Calculated properties

TlCuPO4 (space group C2/c, monoclinic) by r2SCAN+U → volume 15.0 Å³ per atom
HgBr2·H2O (space group Cmc21, orthorhombic) by r2SCAN+rVV10 → volume 23.0 Å³ per atom